Computed values

According to r²SCAN+rVV10, Cs₃AuO in P6₃/mmc has a mean on site force constant (Cs) of 39 N/m, a mean on site force constant (Au) of 12 N/m and a mean on site force constant (O) of 56 N/m.
According to r2SCAN, AgAlCr4Se8 in F-43m has a mean on site force constant (Ag) of 77 N/m, a mean on site force constant (Al) of 135 N/m, a mean on site force constant (Cr) of 166 N/m and a mean on site force constant (Se) of 136 N/m.
According to r2SCAN, Mg3N2 in Ia-3 has a mean on site force constant (Mg) of 179 N/m and a mean on site force constant (N) of 203 N/m.
According to r2SCAN, YAgO3 in Pbcm has a mean on site force constant (Ag) of 429 N/m, a mean on site force constant (Y) of 162 N/m and a mean on site force constant (O) of 188 N/m.